formula	space group	case	functional	remark	result
phosphorus ingress at the (110) face of molybdenum	-	1.8 P atoms/nm², from its most stable site on the surface to that up to 2.15 Å deep	RPBE on rescaled rev-vdW-DF2 geometries	not checked against measurements; the saddle leads to a state with a displaced host atom	overall barrier (without zero-point energy) 6.32 eV
amorphous In-Ga oxide (In:Ga = 1:1)	-	Ga atom (bonded to 5 O; to 4 O without the defect; 2.67 Å from the defect) at interstitial H (charge +1; as a hydroxyl; nearest metals Ga at 2.5 Å, In at 2.6 Å, Ga at 2.6 Å, Ga at 2.7 Å and In at 2.8 Å)	LAK on r2SCAN geometries	such values missed their lab check; a learned potential made the glass; includes a lasting rearrangement of the glass	quadrupole coupling C_Q of ⁷¹Ga 28.6 MHz
biaxially strained (+3.0%) clean Si(001)-(2×1)	-	neutral Ge atom on Si's site, 2.51 nm² cell	HSE06-D3(BJ)//r2SCAN+rVV10	r2SCAN+rVV10 missed its lab check	segregation energy from the ninth atomic layer to the second atomic layer (negative if favourable) 0.00 eV
gaseous trifluoroacetic acid (CF3COOH)	-	O atom (bonded to H and C), isolated molecule	CCSD(T) with a fixed core hole on r2SCAN+rVV10 geometries	-	core-level O 1s binding-energy shift (relative to O bonded to 2 H in gaseous H2O) 1.49 eV
sapphire (Al2O3)	-	germanium dopant on an aluminum site paired with a fluorine dopant on an oxygen site (Ge_{Al}–F_{O}), charge -1, spin 1/2, about C1 symmetry, nucleus: O with 4 Al at 1.87 to 1.99 Å, 2.86 Å from the atom with the most spin	HSE	this charge is never the stable one	net p spin on the atom (in its PAW sphere) 0.017 electrons
orthorhombic Hf0.5Zr0.5O2(100) slab supported on non-crystalline SiO2	-	O atom (bonded to 1 Hf at 1.92 Å and 1 Zr at 1.97 Å with an angle of 118°; 2.6 Å from the defect's centre; 0.4 Å into the orthorhombic Hf0.5Zr0.5O2 from the interface) at an O vacancy (charge -2; 3.0 Å into the orthorhombic Hf0.5Zr0.5O2 from the interface) in a stack	PBEsol ΔSCF on HSE06 geometries	atoms' shifts narrowly missed their lab check; one small model of the interface; the alloy is an ordered stand-in	core-level O 1s binding-energy shift (relative to the same atom without the defect) -0.74 eV; initial-state part of the O 1s shift (relative to the same atom without the defect) -0.53 eV; final-state (screening) part of the O 1s shift (relative to the same atom without the defect) -0.21 eV
aqueous-phase [Ru(C6H5N3)2(H2O)4]3+	-	octahedral, doublet, ligand bound by 2 ring N, protonated at ring N ×2; ligand, in any protonation state: benzotriazole	ωB97M-V/SMD//B3LYP-D4 with no outer waters	-	intrinsic atomic orbital charge on Ru 1.34 e; mean intrinsic atomic orbital charge per benzotriazole ligand 0.38 e; mean intrinsic atomic orbital charge per water ligand 0.23 e; intrinsic atomic orbital charge on the most positive H 0.454 e; spin population on Ru 0.92
GaN(0001) with 3 Cl per 4 outermost Ga atoms	-	reaction Ga* + Cl* + CH3COOH(g) → Ga(CH3COO)* + HCl(g) at a top Ga atom (originally bonded to 3 N and 2 Cl), 1.05 nm² cell	rev-vdW-DF2//r2SCAN+rVV10	not checked against measurements; the polar slab has an unscreened field	reaction energy of the ligand's uptake -0.63 eV
m-HfO2	-	silicon dopant on a hafnium site paired with a carbon dopant on an oxygen site (Si_{Hf}–C_{O}), charge -1, spin 1/2, on the O site with 4 Hf at a mean 2.20 Å, about C1 symmetry, nucleus: Hf with 6 O at 2.02 to 2.31 Å and 1 C at 2.33 Å, 2.33 Å from the atom with the most spin	HSE	this charge is never the stable one; the isotropic part lacks core polarization	principal ¹⁷⁷Hf hyperfine value (smallest in size) 3.44 MHz; principal ¹⁷⁷Hf hyperfine value (middle in size) 4.80 MHz; principal ¹⁷⁷Hf hyperfine value (largest in size) 12.1 MHz
the aqueous cleavage of the B-O bond of [BF3-OSiH3]⁻ (a cluster model of borosilicate glass) by OH⁻	-	3 further explicit waters, etchant at 1 mol/L, direct path with no adduct	ωB97M-V/SMD//B3LYP-D4	this method missed its lab check; continuum solvation is poor at so high a charge	electronic energy of the reactant complex relative to the separated reactants -30.4 kJ/mol; electronic energy of the transition state relative to the separated reactants (B-O forms, B-O breaks and H transfer) 137.5 kJ/mol; electronic energy of the product complex relative to the separated reactants -59.9 kJ/mol
unsupported 8-cation-layer Hf0.5Zr0.5O2 (100) slab cleaved from the tetragonal P42/nmc phase	-	indexed on a 3.6 × 3.6 × 5.2 Å cell, Hf and Zr in alternate planes, with 1 HF taken up on each face per 37 Å² cell	r2SCAN on r2SCAN+rVV10 geometries	not checked against measurements; it may have no barrier to the lower form; sensitive to the arrangement of H; only metastable	magnitude of the difference between its faces' vacuum levels 0.00 eV
amorphous In-Ga-Zn-O (In:Ga:Zn = 5:1:3)	-	Ga atom (neighbours O at 1.79, 1.82 and 1.89 Å; nearest metal Zn at 3.14 Å; 2.32 Å from the defect) with the most spin in its sphere at an O vacancy holding one H (charge 0; as H on metal; the missing O was bonded to 1 Ga and 2 Zn; nearest metals Zn at 1.6 Å, Zn at 2.0 Å, Ga at 2.3 Å, In at 3.1 Å and Ga at 3.4 Å)	HSE06 on r2SCAN geometries	not checked against measurements; a learned potential made the glass; it may ionize in a larger cell; this method's Ga and In couplings were 30 to 70% too small in two measured radicals; the isotropic part lacks core polarization; this form is never the stable one in HSE06	isotropic ⁶⁹Ga hyperfine coupling 1276 MHz; principal ⁶⁹Ga hyperfine value (smallest in size) 1221 MHz; principal ⁶⁹Ga hyperfine value (middle in size) 1225 MHz; principal ⁶⁹Ga hyperfine value (largest in size) 1382 MHz
interstitial H near the interface of Al2O3 on In-terminated InAs(001)	-	1.0 Å into the InAs from interface 2, the lower cation-terminated (001) face of InAs against Al2O3, bonded to 1 O at charge +1, bonded to 1 In at charge -1, Fermi level at the VBM of InAs, against H2 molecules	HISS	one site in one model; not converged with the cell's size; not checked against measurements	formation energy (charge +1) -1.54 eV
NbSi2	P6222	P migration by the interstitial mechanism, on the way P takes a site of Si and pushes that atom out	RPBE on rescaled r2SCAN geometries	not checked against measurements	migration barrier for diffusion in three dimensions (without zero-point energy) 0.77 eV; migration barrier for diffusion in three dimensions (with zero-point energy from r2SCAN) 0.75 eV
3C-SiC	F-43m	silver dopant on a silicon site (Ag_{Si}), net spin 3 μB at charge 0 and 2 μB at charge -1	HISS	the spin is unsure; such values missed their lab check	relaxation energy (charge 0, from the geometry of charge -1) 0.28 eV; Huang Rhys factor (charge 0, from the geometry of charge -1) 4.4; effective phonon energy (charge 0, along the 0/-1 configuration coordinate) 53 meV; relaxation energy (charge -1, from the geometry of charge 0) 0.29 eV; Huang Rhys factor (charge -1, from the geometry of charge 0) 4.4; effective phonon energy (charge -1, along the 0/-1 configuration coordinate) 56 meV
a Si vacancy with added H near the interface of HfO2/SiO2 on Si(001)	-	3.0 Å into the Si from interface 1, the upper (001) face of Si against SiO2	HSE	one site in one model; a nearby site is lower; a lower state of another sort isn't counted; not checked against measurements	binding energy (positive if bound) relative to interstitial H 6.5 Å into the Si (Fermi level at the VBM of Si) 1.91 eV; binding energy (positive if bound) relative to interstitial H 6.5 Å into the Si (Fermi level at mid-gap of Si) 2.40 eV
diamond cubic Si	-	interstitial oxygen atom paired with gold on a lattice site (O_{i}–Au_{Si}), net spin 1 μB at charge 0 and 0 μB at charge -1	HSE	-	transition level above valence band (0/-1) 0.71 eV; transition level below conduction band (0/-1) 0.43 eV
antipolar orthorhombic (Pbca) Hf0.25Zr0.75O2 with La on 12.5% of the cation sites and compensating vacancies on 3.12% of the O sites	-	stress-free, one quasi-random Zr21Hf7La4O62 cell	GGA-PBEsol	not checked against measurements	calculated band gap (counting any defect levels) 3.73 eV
clean (0001)-oriented β-Si3N4 surface	-	etch step *NH2 + *NH → *N + NH3(g) (NH3 forming from NH2 and a neighbouring NH; once the site has reacted with 3 HBr), 1.50 nm² cell	r2SCAN+rVV10	the initial surface may have a lower form; the surface is metastable, as it has a lower form	highest occupied level of the slab (before the step, relative to vacuum) -5.95 eV; lowest unoccupied level of the slab (before the step, relative to vacuum) -3.51 eV
a-InGaO (In:Ga = 2:1)	-	In atom (with a share of the trapped electrons; neighbours O at 2.18, 2.24 and 2.31 Å; nearest metal Ga at 3.09 Å; 2.82 Å from the defect) at interstitial H (charge -1; as a hydroxyl; nearest metals Ga at 2.3 Å, In at 2.4 Å, In at 2.5 Å, In at 2.7 Å and In at 2.8 Å)	LAK ΔSCF on r2SCAN geometries	not checked against measurements; a learned potential made the glass; it may ionize in a larger cell; metals trap two of the electrons, and in HSE06 such forms are almost never as stable as charge +1; without the cell's charged background, about 0.2 eV higher per unit of positive charge	core-level In 3d binding-energy shift (relative to its element's mean in the defect-free film) -0.72 eV
adlayer of dmap on Al-terminated Ni2Al3(10-11)	-	1.21 nm² cell, dmap: 1-dimethylamino-2-propoxide	RPBE//rev-vdW-DF2	not checked against measurements; lies above a mixture of thinner and denser layers in rev-vdW-DF2	mean formation energy per adsorbate (3.3 per nm², against CH4(g), H2O(g), NH3(g) and H2(g)) 5.37 eV
the gas-phase reaction Ru(cyclo[CHCHCHCHN])(EtCp) + SiH(OSiH3)3 → RuH(cyclo[CHCHCHCHN]) + Si(OSiH3)3(cyclo[C(CH2CH3)CHCHCHCH])	-	second reactant: a molecular model of a hydride; surface modeled: silica	PBE0-D3(BJ)//ωB97X-D3(BJ)	not checked against measurements	reaction enthalpy at 298 K 333.3 kJ/mol
gas-phase reaction AlH2Me → AlHMe + H	-	-	a collision-limit estimate on CCSD(T)//PBE0-D3(BJ)	not checked against measurements	log10 of an upper bound on the high-pressure rate constant in s⁻¹ (200 °C) -22.7; log10 of an upper bound on the high-pressure rate constant in s⁻¹ (300 °C) -15.8; log10 of an upper bound on the high-pressure rate constant in s⁻¹ (400 °C) -11.0
amorphous In-Ga-Zn-O (In:Ga:Zn = 2:1:1)	-	O atom (of a hydroxyl; neighbours Ga at 1.89 Å (which has 4 O), Zn at 2.17 Å (5 O), In at 2.19 Å (5 O); H at 1.012 Å; 1.01 Å from the defect) at interstitial H (charge +1; as a hydroxyl; nearest metals Ga at 2.5 Å, In at 2.6 Å, In at 2.6 Å, Zn at 2.8 Å and In at 2.9 Å), 1 eV broadening, energy scale calibrated to ZnO's measured peak	r2SCAN with half a core hole	such values missed their lab check; a learned potential made the glass	onset of the O K-edge absorption (where the cross-section reaches 0.25 Mb) 533.93 eV; centroid of the O K-edge absorption (over 528 to 548 eV) 540.57 eV; peak energy of the O K-edge absorption (1st of 2 peaks) 540.9 eV; peak energy of the O K-edge absorption (2nd of 2 peaks) 547.0 eV
bilayer of GaSe-type Ga2SSe (S-Ga-Ga-Se from the bottom) on GaSe in AbbA AccA stacking	-	sites lettered from the bottom, anions in capitals, strained to a common lattice	rev-vdW-DF2	not checked against measurements; sensitive to the choice of valence shells	energy relative to AbbA BaaB stacking 64.62 meV per unit cell; interlayer spacing between the facing atomic planes 3.810 Å
gas-phase addition MoO2Cl2 + SiCl(CH3)3 → MoO(Si(CH3)3(O))Cl3	-	-	ωB97X-D3(BJ)	-	Si-Cl distance (broken bond, in the product) 3.71 Å; Si-Cl Mayer bond order (broken bond, in the product) 0.00; Mo-Cl distance (new bond in the product) 2.31 Å; Mo-Cl Mayer bond order (new bond in the product) 1.01; Si-O distance (new bond in the product) 1.71 Å; Si-O Mayer bond order (new bond in the product) 0.83
the reaction AlH2(iPr-amd)* → AlH(iPr-amd)* + H* on Al/Cu-terminated θ-CuAl2(101)	-	iPr-amd: N,N'-diisopropylacetamidinate	harmonic transition-state theory on RPBE//rev-vdW-DF2	-	log10 of the backward rate constant in s⁻¹ (300 °C, per site at unit coverages) 2.4; log10 of the reaction probability per collision from the gas (300 °C) -10.2
amorphous In-Ga-Zn-O (In:Ga:Zn = 3:2:1)	-	In atom (with a share of the trapped electrons; neighbours O at 2.17, 2.19, 2.26, 2.29 and 2.35 Å; nearest metal In at 2.95 Å; 2.68 Å from the defect) at interstitial H (charge -1; as a hydroxyl; nearest metals Ga at 2.4 Å, Ga at 2.5 Å, Zn at 2.5 Å, In at 2.7 Å and In at 2.7 Å)	LAK ΔSCF on r2SCAN geometries	not checked against measurements; a learned potential made the glass; it may ionize in a larger cell; metals trap two of the electrons, and in HSE06 such forms are almost never as stable as charge +1; without the cell's charged background, about 0.2 eV higher per unit of positive charge	core-level In 3d binding-energy shift (relative to its element's mean in the defect-free film) -0.41 eV
the reaction HCOOH* → CHOH* + O* on Ru(0001) precovered with 1.3 (Cp) per nm²	-	1.59 nm² cell	rev-vdW-DF2	this method missed its lab check on clean surfaces' barriers; an adsorbed state may be short-lived	reverse activation barrier from the separately adsorbed products 1.38 eV
Re adatom on a free-standing h-BN monolayer with a 21.8° 5-7 grain boundary with N-N bonds	-	where it lands from above	r2SCAN+rVV10	this method missed its lab check	height above the sheet's mid-plane 3.04 Å
bilayer of PtSSe (S-Pt-Se from the bottom) on GaS with its upper layer shifted 5/6 of the cell's long diagonal from AbbA AcB stacking	-	sites lettered from the bottom, anions in capitals, strained to a common lattice, AbbA BaC is at 1/3	r2SCAN+rVV10	not checked against measurements	energy relative to AbbA BaC stacking 48.23 meV per unit cell; interlayer spacing between the facing atomic planes 3.464 Å; electrostatic potential step (vacuum above minus below) 624.8 mV
aqueous reaction H2O + H16GeOSi9 (SMILES O[Si]12[SiH2][SiH]3[SiH2][SiH]([SiH2][SiH]([SiH2]3)[GeH2]1)[SiH2]2) → H18GeO2Si9 (SMILES O[Si]1(O)[SiH2][SiH]2[SiH2][SiH]([GeH3])[SiH2][SiH]([SiH2]2)[SiH2]1)	-	undissociated molecules at 1 mol/L in pure water, no explicit solvent	ωB97M-V/C-PCM//B3LYP-D4	checked against only a few measurements	Gibbs energy of reaction at 25 °C -42.6 kJ/mol